Computed values

Within DFT (PBE), the (11-20) face of ordered Si0.5Ge0.25Sn0.25 in R3m (4.1 Å film with H-terminated surfaces) is found to have a calculated bandgap of 2.2 eV.
Within DFT (LDA), a substitutional cadmium atom (Cd_La) in β-La (on 1 of 27 sublattice sites) is found to have a DOS near E_F (about ±0.4 eV) of 1.687 states/eV per atom.
The (100) face of LaPd2Sb2 in P4/nmm (film 6.9 angstroms in thickness) was studied in DFT (r2SCAN) (remark: doubtful: it includes the strain energy of another functional's geometry), where its surface energy σ equals 0.8 J/m2.
Measurements on ScAl3C3 (P63/mmc) find a = 3.355, c = 16.776 Å. Within DFT (r2SCAN), ScAl3C3 in P63/mmc is found to have an a-axis length of 3.346 Å and a c of 16.72 Å.